{"formula": "initially unpassivated copper (111) surface with sulfur adsorbed to an areal density of 4.6 atoms/nm²", "case": "0.66 nm² supercell", "xc": "r2SCAN+rVV10", "q_Cu from Bader analysis before modification, averaged over surface Cu that will bond to 1 added S [e]": -0.03, "average Bader charge on surface Cu atoms with 1 added S, after surface modification [e]": 0.15, "pre-modification average Cu–Cu back-bond distance (bonds that remain unbroken) at surface Cu sites that bind 1 added S [Å]": 2.513, "mean Cu–Cu back-bond length after modification, intact back bonds of surface Cu bonded to 1 added S [Å]": 2.520}
{"formula": "initially bare a-HfO2 with 5.0 HBr adsorbed per nm²", "case": "1.20 nm² supercell", "xc": "r2SCAN+rVV10", "remark": "a rebuilt layer, which a real surface needn't reach; one patch of a glass that a learned potential made", "q_Hf from Bader analysis before modification, averaged over surface Hf that will bond to 1 added Br [e]": 2.67, "average Bader charge on surface Hf atoms with 1 added Br, after surface modification [e]": 2.67, "mean d(Hf–O) of intact back bonds, pre-modification, surface Hf receiving 1 added Br [Å]": 2.111, "mean d(Hf–O) of intact back bonds, post-modification, surface Hf with 1 added Br [Å]": 2.123}
{"formula": "initially unpassivated aluminum (110) surface with hydrogen adsorbed to an areal density of 26.7 atoms/nm²", "case": "0.90 nm² supercell", "xc": "r2SCAN+rVV10", "remark": "a rebuilt layer, which a real surface needn't reach", "q_Al from Bader analysis before modification, averaged over surface Al that will bond to 1 added H [e]": 0.07, "average Bader charge on surface Al atoms with 1 added H, after surface modification [e]": 0.28, "pre-modification average Al–Al back-bond distance (bonds that remain unbroken) at surface Al sites that bind 1 added H [Å]": 2.835, "mean Al–Al back-bond length after modification, intact back bonds of surface Al bonded to 1 added H [Å]": 2.784}
{"formula": "initially bare, fully dehydroxylated (siloxane-bridged) α-quartz SiO2(0001) after loss of 2.8 O/nm² and uptake of 2 F per O lost", "case": "1.44 nm² supercell", "xc": "r2SCAN+rVV10", "remark": "a rebuilt layer, which a real surface needn't reach", "mean Bader charge of lifted surface Si bonded to 1 F from the added atoms, before modification [e]": 3.35, "average Bader atomic charge after the modification, for lifted surface Si bonded to 1 of the added F [e]": 3.38, "average length of the intact Si–O back bonds before surface modification (lifted surface Si bonded to 1 added F) [Å]": 1.606, "mean interatomic distance r(Si–O) in the modified structure for intact back bonds of outward-displaced surface Si coordinated by 1 added F [Å]": 1.604}
{"formula": "initially bare amorphous InGaZnO4, after adsorbing 3.4 HBr per nm²", "case": "1.16 nm² cell", "xc": "r2SCAN+rVV10", "remark": "a rebuilt layer, which a real surface needn't reach; one patch of a glass that a learned potential made", "q_Ga from Bader analysis before modification, averaged over surface Ga that will bond to 1 added Br [e]": 1.90, "average Bader charge on surface Ga atoms with 1 added Br, after surface modification [e]": 1.80, "mean d(Ga–O) of intact back bonds, pre-modification, surface Ga receiving 1 added Br [Å]": 1.852, "mean d(Ga–O) of intact back bonds, post-modification, surface Ga with 1 added Br [Å]": 1.852}
{"formula": "silicon (100) surface, initially bare with p(2×2) buckled dimers, with 13.5 × 10¹⁴ H atoms/cm² adsorbed", "case": "1.18 nm² supercell", "xc": "r2SCAN+rVV10", "remark": "a rebuilt layer, which a real surface needn't reach", "q_Si from Bader analysis before modification, averaged over surface Si that will bond to 1 added H [e]": 0.07, "average Bader charge on surface Si atoms with 1 added H, after surface modification [e]": 0.68, "pre-modification average Si–Si back-bond distance (bonds that remain unbroken) at surface Si sites that bind 1 added H [Å]": 2.373, "mean Si–Si back-bond length after modification, intact back bonds of surface Si bonded to 1 added H [Å]": 2.349}
{"formula": "initially bare AlN(10-10) after substitution of 6.5 N per nm², each by 3 F", "case": "0.93 nm² supercell", "xc": "r2SCAN+rVV10", "remark": "a rebuilt layer, which a real surface needn't reach", "q_Al from Bader analysis before modification, averaged over surface Al that will bond to 1 added F [e]": 2.49, "average Bader charge on surface Al atoms with 1 added F, after surface modification [e]": 2.52, "mean d(Al–N) of intact back bonds, pre-modification, surface Al receiving 1 added F [Å]": 1.868, "mean d(Al–N) of intact back bonds, post-modification, surface Al with 1 added F [Å]": 1.854}